Simulation summary

Within SevenNet-l3i5+D3(BJ) (machine-learned potential), Zn₂SnGeO₆ in R3 is found to have a formation energy of -1.58 eV atom⁻¹.